Calculated properties

Q: What does r2SCAN give for an H atom (neighbours Zn at 1.57 Å (which has 3 O); nearest O at 2.65 and 2.70 Å) with the most spin in its sphere at interstitial H (charge 0; as H on metal; nearest metals Zn at 1.6 Å, Ga at 3.5 Å, Ga at 4.1 Å, Ga at 4.2 Å and In at 4.4 Å) in low-density a-InGaZnO$_4$ (ρ = 4.75 g/cm³) (remark: a learned potential made the glass; this form is never the stable one in HSE06)?
A: The s-channel spin population in the atom's projector augmented-wave sphere is 0.173 electrons.